DFT results

The etch step *Al + *OH + HF(g) + NH3(g) → *Al-F + H2O(g) + NH3(g) (HF turning OH into H2O, with NH3 as the proton's relay) on OH-terminated α-Al₂O₃(0001) (hydroxylated, 15.3 bridging groups per nm²) (1.37 nm² cell) was studied in HSE06-D3(BJ)//r2SCAN+rVV10 (remark: not checked against measurements; a better way to the gas may need less; a surface atom is also pulled from its site), where its desorption energy (E_des) of both product molecules equals 1.57 eV. the gas-phase dissociative ionization e⁻ + Si(OtBu) → Si + OtBu⁺ (rearranged) + 2 e⁻ was studied in r2SCAN-D4//ωB97X-D3(BJ) (remark: not checked against measurements), where its thermochemical onset at 0 K equals 10.39 eV. Within PBE0-D3(BJ)/SMD//B3LYP-D4, the aqueous oxidation of the Si-H bond of Si(SiH3)(NH2)(OH)-H (a cluster model of silicon with nitrogen) by peracetic acid (3 further explicit waters, etchant at 1 mol/L, multistep oxidation) (remark: this method missed its lab check) is found to have a Gibbs free energy of association of the separated reactants into the reactant complex at 25 °C of 20.6 kJ/mol, a G(TS1) − G(separated reactants) for Si–O formation at 25 °C of 34.7 kJ/mol, a free energy of the adduct intermediate relative to the isolated reactants at 25 °C of -8.4 kJ/mol, a relative Gibbs energy of TS2 at 25 °C (forming H–O, breaking Si–H and O–O, separated reactants = 0) of 27.1 kJ/mol and a free energy of the product complex with respect to the isolated reactants at 25 °C of -454.3 kJ/mol. A surface Si atom (bonded to 3 Si, and to F of the adsorbate; 0.3 Å below the adsorbate-free surface's top heavy atom) beside reacted HF (split into F (on Si) and H (on Si)) on clean (100) surface of silicon with p(2×2) ordering of buckled dimers (coverage 0.85 per nm²) was studied in PBEsol ΔSCF on r2SCAN+rVV10 geometries (remark: other products may be lower), where its Si 2p3/2 binding energy (referenced to the vacuum level of the adsorbate-free surface, calibrated to one measured line) equals 105.52 eV and its EB(Si 2p3/2) − EB(substrate Si 2p3/2) equals 1.18 eV.